1. LiAgF2 (Pmn21), (100) surface, 6.3 Å film: DFT (PBE) ionization potential (IP) 6.32 eV
2. Bi2Sb2SeSTe4 (Cm), two-dimensional (2D) nanosheet, 2-layer-thick film: DFT-LDA (remark: doubtful) ionization potential (IP) 5.85 eV
3. Hg2SSe (P3m1), (11-20) face, 8.5 Å thick layer: RPBE ionization potential (IP) 5.45 eV
4. RbLaO2 (R-3m), (11-20) face, 5.6 Å thick layer: DFT (PBE) ionization potential (IP) 2.79 eV
5. AgO4I (I-42m), (100) face, 7.8 Å thick layer: DFT (PBEsol) ionization potential (IP) 6.66 eV
6. Pb4S3Se (R-3m), (11-20) face, 8.4 Å thick layer: DFT (PBEsol) ionization potential (IP) 4.64 eV
7. ZnSiN2 (R3m), (11-20) face, 4.6 Å thick layer: DFT (PBEsol) ionization potential (IP) 5.61 eV
8. RbSrCO3F (P-6m2), (11-20) face, 13.2 Å thick layer: DFT (PBEsol) ionization potential (IP) 5.37 eV